{"formula": "Hf₂In₅ intermetallic", "sg": "P4/mbm", "xc": "DFT (PBEsol)", "volume [Å³ per atom]": 22.6}
{"formula": "ZnCu₂SiSTe₃", "sg": "Cm", "xc": "DD-r2SCANH", "computed widest gap near the Fermi level [eV]": 1.113, "computed gap between filled and empty levels [eV]": 1.113}
{"formula": "Co2PtNiAl4", "sg": "R-3m", "case": "neutral Co-on-Ni antisite, 32-atom cell", "xc": "hybrid DFT (HSE06)", "density of states within about 0.4 eV of the Fermi level [states/eV per atom]": 0.218, "spin polarisation near the Fermi level [%]": 16.96, "net spin moment of the cell [μB]": 11.14, "largest spin moment on one atom [μB]": 1.536}
{"formula": "FeIr₃Rh₁₂ intermetallic", "sg": "P4/mmm", "xc": "optB86b-vdW", "density of states within about 0.4 eV of the Fermi level [states/eV per atom]": 1.264, "spin polarisation near the Fermi level [%]": 3.22, "largest spin moment on one atom [μB]": 2.869}